Compound, Symmetry, Case, Method, Remark, Reciprocal of the direction-averaged inverse hole effective mass [m0]
ordered Ge0.5Sn0.5O2, P63mc, constrained to the GeTiO4 lattice, DFT-r2SCAN, doubtful, 2.969